Computed values

When GaAlSbAs in Pm (1 + 1 superlattice) is calculated with DFT (PBE), the mean distance from Sb to its 4 nearest neighbours is 2.652 Å and the mean distance from As to its 4 nearest neighbours is 2.534 Å. When Sn2AuSb2 in Pban (2 + 2 superlattice) is calculated with DFT (PBE), the mean distance from Sb to its 4 nearest neighbours is 3.023 Å. When In2Al2P2BiSb in Pm (3 + 3 superlattice) is calculated with DFT (PBE), the mean distance from Sb to its 4 nearest neighbours is 2.746 Å and the mean distance from Bi to its 4 nearest neighbours is 2.807 Å.